First-principles data

* ordered W0.5Mo0.5BiBr in P-6m2, no. 187: rev-vdW-DF2 density of states within about 0.2 eV of the Fermi level 1.039 states/eV per atom, spin polarisation near the Fermi level 14.04 %, largest spin moment on one atom 0.439 μB
* CoFe4MnNi2 in P4/mmm, no. 123: PW91 density of states within about 0.2 eV of the Fermi level 1.259 states/eV per atom, spin polarisation near the Fermi level -44.78 %, largest spin moment on one atom 2.690 μB
* AlMoN2 in R-3m, no. 166: LDA density of states within about 0.2 eV of the Fermi level 0.289 states/eV per atom, mean Fermi velocity 6.135 10⁵ m/s
* GeTaCSn in P3m1, at 12 GPa: SCAN density of states within about 0.2 eV of the Fermi level 0.593 states/eV per atom
* PdMoTe4 in P-3m1: WC density of states within about 0.2 eV of the Fermi level 0.629 states/eV per atom
* half-Heusler MgAuSn in F-43m, at 4.5 GPa: PBE density of states within about 0.2 eV of the Fermi level 0.335 states/eV per atom, mean Fermi velocity 10.20 10⁵ m/s, Drude plasma energy (mean over directions) 6.722 eV, resistivity times mean free path, ρλ (mean over directions) 11.88 10⁻¹⁶ Ω m²
* GeSb2Se2Te2 in R-3m, no. 166, +3% (0001) biaxial strain, out-of-plane dimension fixed: LDA density of states within about 0.2 eV of the Fermi level 0.100 states/eV per atom, energy relative to the unstrained cell 17.47 meV/atom, mean in-plane stress, positive in tension 3.403 GPa
* NiPtSi2 in Pmn2_1, no. 31, under biaxial strain of -2.4% in the (010) plane: PBE density of states within about 0.2 eV of the Fermi level 0.284 states/eV per atom, energy relative to the unstrained cell 13.09 meV/atom, mean in-plane stress, positive in tension -6.118 GPa
* cubic perovskite BaRuO3 in Pm-3m: PBEsol (remark: doubtful) density of states within about 0.2 eV of the Fermi level 0.710 states/eV per atom, largest spin moment on one atom 0.588 μB
* C2N2Ta3V in P3m1, no. 156: PW91 density of states within about 0.2 eV of the Fermi level 0.577 states/eV per atom
* Li2NbSe2 in P-4m2, no. 115, under biaxial strain of +1.6% in the (001) plane: PBEsol density of states within about 0.2 eV of the Fermi level 0.754 states/eV per atom, energy relative to the unstrained cell 1.622 meV/atom, mean in-plane stress, positive in tension 0.906 GPa
* FeRu2Sn in Fm-3m, no. 225: AM05 density of states within about 0.2 eV of the Fermi level 0.667 states/eV per atom, mean Fermi velocity 3.450 10⁵ m/s, spin polarisation near the Fermi level 44.96 %, shear modulus (Hill average) 98.28 GPa, Young's modulus (Hill average) 257.7 GPa, elastic constant C11 327.5 GPa
* Cu2Hg2N in P4/mmm, no. 123: PBE density of states within about 0.2 eV of the Fermi level 0.361 states/eV per atom
* inverse perovskite InNSc3: PBEsol density of states within about 0.2 eV of the Fermi level 0.464 states/eV per atom
* MoP4TaW2 in Pmm2, no. 25, ε = +3% along [100], all other strain components zero: PBE density of states within about 0.2 eV of the Fermi level 0.417 states/eV per atom, energy relative to the unstrained cell 13.33 meV/atom, uniaxial stress, positive in tension 9.443 GPa
* Ge2Pd3PtSi2 in Pm, no. 6, applied [100]–[010] shear of +2.25%: PBEsol density of states within about 0.2 eV of the Fermi level 0.254 states/eV per atom, energy relative to the unstrained cell 1.995 meV/atom, shear stress 1.849 GPa